* Mg2CdZnO4 (Cm): PBEsol+U mean electron effective mass 0.25 m_e
* Cs2CaCd2S4 (C2/m, No. 12), uniaxial strain ∥ [100]: +1.2%: HSE06 theoretical smallest direct gap 3.002 eV
* rhombohedral WS2, uniaxial strain ∥ [11-20]: +1.2%: rev-vdW-DF2 mean transverse strain -0.270 %
* MgZn4Te2Se3 (P1, No. 1): r2SCAN volume 25.8 Å³/atom
* Tl2BiAsTe4 (P2/m): LDA shear modulus (Hill average) 24.24 GPa, Young's modulus (Hill average) 60.75 GPa, Poisson's ratio (Hill average) 0.253, longitudinal speed of sound in a polycrystal 3.020 km/s, transverse speed of sound in a polycrystal 1.736 km/s, elastic Debye temperature 182.7 K
* Rb4Li4Te3Se (I4mm, No. 107): PBEsol bulk modulus 20 GPa
* MgBeGe2P4 (I-4, No. 82), -1.2% (001) biaxial strain: rSCAN volume 19.4 Å³/atom
* LaRhZnGe2 (I-4m2): r2SCAN density of states within about 0.2 eV of the Fermi level 0.494 states/eV per atom, Drude plasma energy (mean over directions) 3.684 eV, Drude plasma energy (in the basal plane) 3.487 eV, Drude plasma energy (along c) 4.049 eV, resistivity times mean free path, ρλ (mean over directions) 17.82 10⁻¹⁶ Ω m², resistivity times mean free path, ρλ (in the basal plane) 20.50 10⁻¹⁶ Ω m²